First-principles data

1. AlInAuCa (Cmc21, orthorhombic): r²SCAN interband ε2 (3 eV) 15, interband ε2 (5 eV) 4.5
2. Al4NiSc (Cmcm, orthorhombic): r²SCAN elastic constant (C11) 191 GPa, elastic constant (C12) 48.2 GPa, elastic constant (C13) 85.7 GPa, elastic constant (C22) 224 GPa, elastic constant (C23) 70.8 GPa, elastic constant (C33) 144 GPa
3. Sr2GeS8O28 (P21/c, monoclinic): r²SCAN energy above hull 0.0 meV/atom, cohesive energy 4.49 eV/atom, density 2.82 g/cm³
4. NiTbSi2 (Cmcm, orthorhombic): r²SCAN bulk modulus 132 GPa
5. Co2Ga9 (P21/c): r²SCAN volume 15 Å³ per atom
6. Sc4MgZn3 (R-3m): r²SCAN field gradient Vzz (Mg) -0.45 ×10²¹ V/m², field gradient's asymmetry (Mg) 0.00, quadrupole coupling size (Mg) 2.16 MHz, highest NQR line (Mg) 0.647 MHz
7. DyCuPb (P63mc): r²SCAN mean interband ε2 from 800 to 2500 nm 13
8. Ga2Zn3Ag2 (C2/m, monoclinic): r²SCAN resistivity times mean free path along worst axis 15.4 ×10⁻¹⁶ Ω m²
9. ZnBaPF (P4/nmm, tetragonal): r²SCAN electron effective mass 0.26 electron masses
10. Au2Pd3Sc2 (C2/m, monoclinic): r²SCAN plasma frequency 3.67 eV, rms Fermi velocity 4.67 ×10⁵ m/s, resistivity times mean free path 18.4 ×10⁻¹⁶ Ω m², lowest plasma frequency 3.15 eV, highest plasma frequency 4.14 eV, resistivity times mean free path along best axis 14.3 ×10⁻¹⁶ Ω m²
11. VCrMgO4 (Imma, orthorhombic): r2SCAN+U hole mass (along c) 2.2 m_e, hole mass (along a) 5.6 m_e, hole mass (along b) 6.6 m_e
12. TaSr2N3 (Cmcm, orthorhombic): r²SCAN electron effective mass 0.55 electron masses